Simulation summary

* thermal ALD of TiSi2 on Si-terminated C54-TiSi2(111) from Ti(N(CH3)2)4, then Si3H8, doses: 10 Pa for 2 s then 100 Pa for 10 s, with 5 s purges: a mean-field microkinetic model on RPBE//rev-vdW-DF2 (worse than guessing on published processes) (remark: this model missed its lab check; growth from the precursor alone may be false; the model has no sink for the precursor's carbon, so any that stays limits growth; saturation is unsure, as dense layers rebuild the surface; no growth of TiSi2; that may be false, as this functional puts deposition too far uphill; not yet steady) net GPC (Si, 400 °C) 0.046 atoms/nm², net GPC (Ti, 400 °C) 0.00 atoms/nm²
* three-pulse thermal ALD process for TaSi₂ with TaBr₅ first, SiH₄ second and H₂ third on Si-terminated TaSi₂(101̄2), doses: 10 Pa for 2 s then 100 Pa for 10 s then 100 Pa for 10 s, with 5 s purges: a mean-field microkinetic model on rev-vdW-DF2 (worse than guessing on published processes) (remark: this model missed its lab check; some by-products' volatility is assumed; saturation is unsure, as dense layers rebuild the surface; self-limited growth) net GPC (Si, 200 °C) 0.50 atoms/nm², net GPC (Ta, 200 °C) 0.25 atoms/nm², net GPC (Si, 300 °C) 2.9 atoms/nm², net GPC (Ta, 300 °C) 1.5 atoms/nm²